* Mg₂Ti₃AlS₈ (R3̄m): vdW-DF-cx D(E) averaged from about 0.4 eV below to about 0.4 eV above EF 0.604 states/eV per atom, spin polarization near EF 56.46 %, highest spin magnetic moment among all atomic sites 0.752 μ_B
* Fe11Co (P-6m2): r2SCAN D(E) averaged from about 0.4 eV below to about 0.4 eV above EF 1.292 states/eV per atom
* FeNi₂W (P4/mmm): r2SCAN D(E) averaged from about 0.4 eV below to about 0.4 eV above EF 0.740 states/eV per atom
* ZrPd₃Ge₂ (Pmc2₁), Al replacing Ge (next to 8 Pd and 1 Zr), 1 of 8 replaced: r²SCAN+SOC D(E) averaged from about 0.4 eV below to about 0.4 eV above EF 0.521 states/eV per atom
* Ga₆Al₂N₇P (P3m1): rev-vdW-DF2 D(E) averaged from about 0.4 eV below to about 0.4 eV above EF 0.051 states/eV per atom
* Ta2MoN3 (P-6m2): vdW-DF-C09 D(E) averaged from about 0.4 eV below to about 0.4 eV above EF 0.342 states/eV per atom
* Ti₃Pd₅ (P4/mmm), In replacing Ti (next to 9 Pd and 5 Ti), 16.7% In-doped: OFR2 D(E) averaged from about 0.4 eV below to about 0.4 eV above EF 0.653 states/eV per atom
* CmCd₃O₄ (Pm3̄m): HSEsol (remark: doubtful) D(E) averaged from about 0.4 eV below to about 0.4 eV above EF 0.089 states/eV per atom, spin polarization near EF -1.90 %
* Fe₂CoPt₃Ni₂ (Pmmm), Mn replacing Fe, 1 of 8 replaced: SOGGA D(E) averaged from about 0.4 eV below to about 0.4 eV above EF 0.818 states/eV per atom, spin polarization near EF -30.66 %, net spin magnetization integrated over the cell 41.98 μ_B, highest spin magnetic moment among all atomic sites 3.480 μ_B
* Mo5B2P (Fmmm), As substituting for P, 1 in 4: HSE06 D(E) averaged from about 0.4 eV below to about 0.4 eV above EF 0.508 states/eV per atom
* CuAl₃ (P3̄m1): LDA D(E) averaged from about 0.4 eV below to about 0.4 eV above EF 0.357 states/eV per atom
* Au14CuGe (Amm2), neutral Au vacancy (site 3 of 7), 32-atom cell: r²SCAN+D3(BJ) D(E) averaged from about 0.4 eV below to about 0.4 eV above EF 0.292 states/eV per atom
* RuIr₂Co (I4̄m2), neutral missing Co atom, supercell of 32 atoms: PBEsol D(E) averaged from about 0.4 eV below to about 0.4 eV above EF 1.238 states/eV per atom
* TaVMo2S6Se2 (Pm): r²SCAN+D3(BJ) D(E) averaged from about 0.4 eV below to about 0.4 eV above EF 0.184 states/eV per atom, spin polarization near EF -47.09 %, highest spin magnetic moment among all atomic sites 1.313 μ_B, ΔE_mix vs. R3m TaMoS₃Se and R3m VMoS₃Se -7.168 meV/atom
* CaZn4Al2 (I4/mmm), Ga substituting for Al, 1 in 8: LDA D(E) averaged from about 0.4 eV below to about 0.4 eV above EF 0.389 states/eV per atom
* V₆SnGe (Pm3̄), Zn replacing Ge, 1 of 4 replaced: vdW-DF3-opt1 D(E) averaged from about 0.4 eV below to about 0.4 eV above EF 1.362 states/eV per atom
* 1T-TiSe2 (P-3m1), C substituting for Se, 1 in 18: r²SCAN+rVV10 D(E) averaged from about 0.4 eV below to about 0.4 eV above EF 0.248 states/eV per atom
* CaNb₆Sn₆ (P6/mmm): HSE06 D(E) averaged from about 0.4 eV below to about 0.4 eV above EF 0.374 states/eV per atom
* ScMnGe (Pnma): HSE06 (remark: not the ground state) D(E) averaged from about 0.4 eV below to about 0.4 eV above EF 0.364 states/eV per atom, spin polarization near EF -67.12 %, highest spin magnetic moment among all atomic sites 4.189 μ_B
* TaWS₃Se, Cl replacing S (site 1 of 3) in a sheet, 1 of 18 replaced: r2SCAN D(E) averaged from about 0.4 eV below to about 0.4 eV above EF 0.331 states/eV per atom
* Ca₂AgZn₄Ge₃ (P4̄m2): HSE06 D(E) averaged from about 0.4 eV below to about 0.4 eV above EF 0.217 states/eV per atom
* Ag6SbAsO8 (P23): r2SCAN D(E) averaged from about 0.4 eV below to about 0.4 eV above EF 0.331 states/eV per atom
* Ag₅In₂Sn (Pmmm), neutral missing Ag atom (site 2 of 4), supercell of 32 atoms: HSE06 (remark: doubtful: the k-mesh, or the interpolation on it, may be too coarse) D(E) averaged from about 0.4 eV below to about 0.4 eV above EF 0.289 states/eV per atom
* VRuMo2O10 (P4), neutral O vacancy (next to 1 V), 28-atom cell: OFR2 D(E) averaged from about 0.4 eV below to about 0.4 eV above EF 0.218 states/eV per atom, highest spin magnetic moment among all atomic sites 1.642 μ_B
* Ta₂WMoN₄ (P3m1), P replacing N (next to 6 Ta), 1 of 16 replaced: r2SCAN D(E) averaged from about 0.4 eV below to about 0.4 eV above EF 0.293 states/eV per atom
* CaCdO2 (P4/mmm): mBEEF D(E) averaged from about 0.4 eV below to about 0.4 eV above EF 0.063 states/eV per atom
* LaTiPO (P4/nmm), Se replacing P, 1 of 8 replaced: mBEEF D(E) averaged from about 0.4 eV below to about 0.4 eV above EF 0.450 states/eV per atom
* bcc elemental iron (Im3̄m): LDA D(E) averaged from about 0.4 eV below to about 0.4 eV above EF 1.012 states/eV per atom, spin polarization near EF 27.46 %, highest spin magnetic moment among all atomic sites 2.171 μ_B; vs observed: ordered moment = 2.22 μB (bcc, for Fe, polarised neutron diffraction)
* BaSrCo₄P₈ (P4/mmm): LDA D(E) averaged from about 0.4 eV below to about 0.4 eV above EF 0.584 states/eV per atom
* Sc4FeRh3 (I4/mmm), neutral Sc vacancy, 32-atom cell: r²SCAN+rVV10 (remark: doubtful: the cells may be in different spin or electronic states, so their differences needn't come from the stated change) D(E) averaged from about 0.4 eV below to about 0.4 eV above EF 0.508 states/eV per atom, spin polarization near EF -27.14 %, net spin magnetization integrated over the cell 5.693 μ_B, highest spin magnetic moment among all atomic sites 2.329 μ_B
* Zr3AlN (Cmcm), Pb substituting for Zr (14-fold site), 5.56% Pb: r2SCAN D(E) averaged from about 0.4 eV below to about 0.4 eV above EF 0.556 states/eV per atom
* barium iron tantalate (P4/mmm), N replacing O (next to 2 Ta), 1 of 24 replaced: HSE06 (remark: not the ground state) D(E) averaged from about 0.4 eV below to about 0.4 eV above EF 0.037 states/eV per atom, spin polarization near EF 84.79 %, highest spin magnetic moment among all atomic sites 4.076 μ_B